DFT results

r2SCAN gives rhombohedral Cs-K-Au-Bi compound Cs3K2AuBi2 (R-3m) a hole effective mass mh* harmonically averaged over directions of 0.885 mₑ.
vdW-DF3-opt1 predicts that monoclinic W-Ni-Ru compound WNiRu3 (Cm) has a cell volume per atom of 13 Å^3/atom.
r²SCAN+rVV10 gives trigonal Mo3VS2Se6 (P3m1) (cell parameters taken from Hf3VS2Se6) a calculated band gap Eg of 0.0 eV.
vdW-DF2 predicts that trigonal Ru-Mo-Ni compound RuMo4Ni (P3m1) has an average DOS within approximately ±0.2 eV of the Fermi level of 0.991 states/eV per atom.